Simulation summary

PBE run on chalcopyrite AgGaSe2 in I-42d, Pb at the Ag position, 1 in 8 finished: lattice constant a = 6.127 Å, c lattice constant = 11.37 Å, mean distance between the dopant and its 4 nearest neighbours = 2.939 Å, volume change per atom = 3.686 %
rev-vdW-DF2 run on PtGeSb2Te5 in P3m1, In at the Ge position, 1 in 4 finished: lattice constant a = 4.180 Å, c lattice constant = 16.93 Å, mean distance between the dopant and its 6 nearest neighbours = 3.088 Å, volume change per atom = 1.088 %
PBEsol run on Mn2ZnAl in P4/mmm finished: lattice constant a = 2.701 Å, c lattice constant = 6.973 Å, ρ = 6.600 g/cm³, mean nearest-neighbor separation = 2.585 Å, minimum interatomic distance = 2.585 Å
PBEsol run on Sn5Si3 in P-43m finished: lattice constant a = 6.128 Å